{"formula": "first intermediate in the aqueous cleavage of the Si-N bond of Si(NHSiH3)2(OH)-NHSiH3 (a cluster model of silicon nitride) by HF with HCl", "case": "3 further explicit waters, etchant at 1 mol/L, its parts already together, associative path; at this point: adduct", "xc": "ωB97M-V/SMD//B3LYP-D4", "Wiberg bond index of the Si–N bond to the leaving group": 0.69, "IAO atomic charge at the Si centre [e]": 1.80, "q_IAO(leaving N) [e]": -1.14, "Wiberg bond index of the newly formed Si–F bond": 0.47}
{"formula": "the second transition state in the aqueous cleavage of the Si-N bond of Si(OPO(OH)2)(OH)2-NHSiH3 (a cluster model of nitride in phosphoric acid) by F⁻", "case": "3 further explicit waters, etchant at 1 mol/L, associative path; at this point: 2 H transfers", "xc": "ωB97M-V/SMD//B3LYP-D4", "Wiberg bond index of the Si–N bond to the leaving group": 0.60, "IAO atomic charge at the Si centre [e]": 1.88, "q_IAO(leaving N) [e]": -1.08}
{"formula": "third transition state in the aqueous cleavage of the Si-N bond of Si(NH2)3-NHSiH3 (a cluster model of silicon nitride) by two HF", "case": "3 further explicit waters, etchant at 1 mol/L, its parts already together, associative path; at this point: Si-F forms", "xc": "ωB97M-V/SMD//B3LYP-D4", "Wiberg bond index of the Si–N bond to the leaving group": 0.71, "IAO atomic charge at the Si centre [e]": 1.78, "q_IAO(leaving N) [e]": -1.20, "Si-F Wiberg bond order (forming bond)": 0.15}
{"formula": "sixth transition state in the aqueous cleavage of the Si-N bond of Si(NH2)2(OH)-NHSiH3 (a cluster model of silicon nitride) by water (helped by acetic acid)", "case": "3 further explicit waters, etchant at 1 mol/L, associative path; at this point: 2 H transfers", "xc": "ωB97M-V/SMD//B3LYP-D4", "Wiberg bond index of the Si–N bond to the leaving group": 0.53, "IAO atomic charge at the Si centre [e]": 1.76, "q_IAO(leaving N) [e]": -1.05}
{"formula": "the second transition state in the aqueous cleavage of the Si-N bond of Si(NH2)-NH at a corner of the cage Si4(NH)6, whose other corners bear H (a cluster model of silicon nitride) by HF2⁻", "case": "3 further explicit waters, etchant at 1 mol/L, associative path; at this point: Si-N breaks", "xc": "ωB97M-V/SMD//B3LYP-D4", "Wiberg bond index of the Si–N bond to the leaving group": 0.19, "IAO atomic charge at the Si centre [e]": 1.80, "q_IAO(leaving N) [e]": -0.99}
{"formula": "second transition state in the aqueous cleavage of the Si-N bond of Si(CH2SiH3)(OH)2-NHSiH3 (a cluster model of SiCN) by acid hydrolysis with H3O⁺", "case": "3 further explicit waters, etchant at 1 mol/L, associative path; at this point: Si-N breaks and H transfer", "xc": "ωB97M-V/SMD//B3LYP-D4", "Wiberg bond index of the Si–N bond to the leaving group": 0.34, "IAO atomic charge at the Si centre [e]": 1.76, "q_IAO(leaving N) [e]": -0.95}
{"formula": "the first transition state in the aqueous cleavage of the Si-N bond of Si(OH)3-NHSi(OH)3 (a cluster model of silicon nitride) by OH⁻", "case": "3 further explicit waters, etchant at 1 mol/L, associative path; at this point: Si-O forms and H transfer", "xc": "ωB97M-V/SMD//B3LYP-D4", "Wiberg bond index of the Si–N bond to the leaving group": 0.79, "IAO atomic charge at the Si centre [e]": 1.84, "q_IAO(leaving N) [e]": -1.22, "Si-O Wiberg bond order (forming bond)": 0.23}
{"formula": "fourth intermediate in the aqueous cleavage of the Si-N bond of Si(NH2)2F-NH2 (a cluster model of silicon nitride) by water (helped by H3PO4)", "case": "3 further explicit waters, etchant at 1 mol/L, associative path; at this point: adduct", "xc": "ωB97M-V/SMD//B3LYP-D4", "Wiberg bond index of the Si–N bond to the leaving group": 0.59, "IAO atomic charge at the Si centre [e]": 1.89, "q_IAO(leaving N) [e]": -0.83, "Wiberg bond index of the newly formed Si–O bond": 0.82}
{"formula": "fourth intermediate in the aqueous cleavage of the Si-N bond of Si(NH2)3-NHSi(NH2)3 (a cluster model of silicon nitride) by acid hydrolysis with H3O⁺", "case": "3 further explicit waters, etchant at 1 mol/L, associative path; at this point: adduct", "xc": "ωB97M-V/SMD//B3LYP-D4", "Wiberg bond index of the Si–N bond to the leaving group": 0.55, "IAO atomic charge at the Si centre [e]": 1.75, "q_IAO(leaving N) [e]": -0.97, "Wiberg bond index of the newly formed Si–O bond": 0.79}
{"formula": "third intermediate in the aqueous cleavage of the Si-N bond of Si(NHSiH3)F2-NHSiH3 (a cluster model of silicon nitride) by water", "case": "3 further explicit waters, in pure water, associative path; at this point: adduct", "xc": "ωB97M-V/SMD//B3LYP-D4", "Wiberg bond index of the Si–N bond to the leaving group": 0.40, "IAO atomic charge at the Si centre [e]": 1.90, "q_IAO(leaving N) [e]": -0.94, "Wiberg bond index of the newly formed Si–O bond": 0.71}
{"formula": "first Si-N hydrolysis intermediate (silicon nitride cluster model Si(OH)3-NHSiH3, H3PO4-assisted, aqueous)", "case": "3 further explicit waters, etchant at 1 mol/L, associative path; at this point: adduct", "xc": "ωB97M-V/SMD//B3LYP-D4", "Wiberg bond index of the Si–N bond to the leaving group": 0.44, "IAO atomic charge at the Si centre [e]": 1.86, "q_IAO(leaving N) [e]": -0.93}
{"formula": "initial intermediate in the rupture of the Si-N bond of Si(OH)3-NHSiH3, a molecular model of silicon nitride, by the NH2O⁻ anion in water", "case": "3 further explicit waters, etchant at 1 mol/L, associative path; at this point: adduct", "xc": "ωB97M-V/SMD//B3LYP-D4", "Wiberg bond index of the Si–N bond to the leaving group": 0.73, "IAO atomic charge at the Si centre [e]": 1.81, "q_IAO(leaving N) [e]": -1.19}
{"formula": "fifth transition state in the aqueous cleavage of the Si-N bond of Si(NH2)F2-NH2 (a cluster model of silicon nitride) by water (helped by H3PO4)", "case": "3 further explicit waters, etchant at 1 mol/L, associative path; at this point: Si-O breaks", "xc": "ωB97M-V/SMD//B3LYP-D4", "Wiberg bond index of the Si–N bond to the leaving group": 0.51, "IAO atomic charge at the Si centre [e]": 1.94, "q_IAO(leaving N) [e]": -0.77}
{"formula": "TS2 for cleavage of the Si–N bond of Si(NHSiH3)3–NH2 (silicon nitride cluster model) by aqueous HCl", "case": "3 further explicit waters, etchant at 1 mol/L, its parts already together, associative path; at this point: Si-N breaks", "xc": "ωB97M-V/SMD//B3LYP-D4", "Wiberg bond index of the Si–N bond to the leaving group": 0.12, "IAO atomic charge at the Si centre [e]": 1.61, "q_IAO(leaving N) [e]": -0.84}
{"formula": "the fifth transition state in the aqueous cleavage of the Si-N bond of Si(NH2)2F-NHSiH3 (a cluster model of silicon nitride) by H3PO4", "case": "6 further explicit waters, etchant at 1 mol/L, associative path; at this point: H transfer", "xc": "ωB97M-V/SMD//B3LYP-D4", "Wiberg bond index of the Si–N bond to the leaving group": 0.48, "IAO atomic charge at the Si centre [e]": 1.80, "q_IAO(leaving N) [e]": -0.93}
{"formula": "second transition state for cleavage of the Si-N bond in the silicon nitride cluster model Si(NH2)2(OH)-NHSiH3 by aqueous H2F3⁻", "case": "3 further explicit waters, etchant at 1 mol/L, associative path; at this point: 2 H transfers", "xc": "ωB97M-V/SMD//B3LYP-D4", "Wiberg bond index of the Si–N bond to the leaving group": 0.76, "IAO atomic charge at the Si centre [e]": 1.82, "q_IAO(leaving N) [e]": -1.19}
{"formula": "initial intermediate in the rupture of the Si-N bond of Si(NH2)2F-NHSiH3, a molecular model of silicon nitride, by the OH⁻ anion in water", "case": "1 further explicit water, etchant at 1 mol/L, associative path; at this point: adduct", "xc": "ωB97M-V/SMD//B3LYP-D4", "Wiberg bond index of the Si–N bond to the leaving group": 0.69, "IAO atomic charge at the Si centre [e]": 1.78, "q_IAO(leaving N) [e]": -1.19, "Wiberg bond index of the newly formed Si–O bond": 0.56}
{"formula": "third transition state in the aqueous cleavage of the Si-N bond of Si(NH2)2(OH)-NHSiH3 (a cluster model of silicon nitride) by acid hydrolysis with H3O⁺", "case": "no further explicit waters, etchant at 1 mol/L, associative path; at this point: Si-N breaks", "xc": "ωB97M-V/SMD//B3LYP-D4", "Wiberg bond index of the Si–N bond to the leaving group": 0.08, "IAO atomic charge at the Si centre [e]": 1.88, "q_IAO(leaving N) [e]": -1.01}
{"formula": "fourth intermediate in the aqueous cleavage of the Si-N bond of Si(NH2)3-NHSiH3 (a cluster model of silicon nitride) by HF with H3O⁺", "case": "3 further explicit waters, etchant at 1 mol/L, its parts already together, associative path; at this point: adduct", "xc": "ωB97M-V/SMD//B3LYP-D4", "Wiberg bond index of the Si–N bond to the leaving group": 0.51, "IAO atomic charge at the Si centre [e]": 1.78, "q_IAO(leaving N) [e]": -0.96}
{"formula": "first intermediate in the aqueous cleavage of the Si-N bond of Si(OSiH3)2(OH)-NHSiH3 (a cluster model of silicon oxynitride) by F⁻", "case": "3 further explicit waters, etchant at 1 mol/L, associative path; at this point: adduct", "xc": "ωB97M-V/SMD//B3LYP-D4", "Wiberg bond index of the Si–N bond to the leaving group": 0.76, "IAO atomic charge at the Si centre [e]": 1.84, "q_IAO(leaving N) [e]": -1.18, "Wiberg bond index of the newly formed Si–F bond": 0.44}
{"formula": "transition state 2 for aqueous-phase rupture of the Si–N bond by H₂O in a Si(OH)3-NHSi(CH3)3 cluster representing SiCN", "case": "3 further explicit waters, in pure water, associative path; at this point: Si-N breaks", "xc": "ωB97M-V/SMD//B3LYP-D4", "Wiberg bond index of the Si–N bond to the leaving group": 0.11, "IAO atomic charge at the Si centre [e]": 1.92, "q_IAO(leaving N) [e]": -0.98}
{"formula": "fourth transition state in the aqueous cleavage of the Si-N bond of Si(OH)3-NH2 (a cluster model of silicon nitride) by OH⁻", "case": "1 further explicit water, etchant at 1 mol/L, associative path; at this point: Si-N breaks", "xc": "ωB97M-V/SMD//B3LYP-D4", "Wiberg bond index of the Si–N bond to the leaving group": 0.19, "IAO atomic charge at the Si centre [e]": 1.83, "q_IAO(leaving N) [e]": -0.80}
{"formula": "third intermediate in the aqueous cleavage of the Si-N bond of SiF3-N(SiH3)2 (a cluster model of silicon nitride) by HF with acetic acid", "case": "3 further explicit waters, etchant at 1 mol/L, its parts already together, associative path; at this point: adduct", "xc": "ωB97M-V/SMD//B3LYP-D4", "Wiberg bond index of the Si–N bond to the leaving group": 0.41, "IAO atomic charge at the Si centre [e]": 1.97, "q_IAO(leaving N) [e]": -1.10, "Wiberg bond index of the newly formed Si–O bond": 0.43}
{"formula": "aqueous Si(NH2)(OH)2-NHSiH3", "case": "before any attack on the bond shown by the dash", "xc": "ωB97M-V/SMD//B3LYP-D4", "Wiberg bond index of the Si–N bond to the leaving group": 0.77, "IAO atomic charge at the Si centre [e]": 1.86, "q_IAO(leaving N) [e]": -1.21, "ε_HOMO [eV]": -9.801, "LUMO energy (may be a diffuse state) [eV]": 0.714}